PET-OMAD-S (machine-learned potential) predicts that Pt4SeS3 (space group I-42m) (remark: doubtful: the cell and its end members may not have kept one structure) has an energy of mixing from PtS and PtSe in the P42/mmc structure of 12.97 meV/atom.
HSE gives Pt₂SeS (space group Fmmm) an energy of mixing from PtS and PtSe in the P42/mmc structure of 24.23 meV/atom.